Simulation summary

With r²SCAN+rVV10 shifted to the HSE06 gap, we obtain for Ba2Ag2Te3 (C2/m) a long-wavelength refractive index of 2.70, a clamped-ion dielectric permittivity ε(∞) of 7.28, a refractive index at 589 nm of 3.10, a birefringence Δn at long wavelengths of 0.112, a 589 nm birefringence of 0.176 and a threshold energy for direct absorption of 1 per micrometer of 2.17 eV.